DFT results

formula  case  method  remark  distance from the attacked Nb to the leaving O [Å]  distance from the attacked Nb to the molecule's O [Å]  distance from the molecule's O to the transferred H [Å]  distance from the leaving O to the transferred H [Å]
Nb2O5 with an amorphous structure  reaction Nb-O + H2O → Nb-OH + H-O of one molecule with one Nb-O bond, at one 2.05 Å bond picked as typical, with the attacked Nb bonded to 7 O, and the leaving O to 2 Nb at an angle of 110° to the bond, with the molecule beside it, before it reacts  r²SCAN+rVV10  a learned potential made the glass; other bonds change too  2.06  4.41  0.99  5.11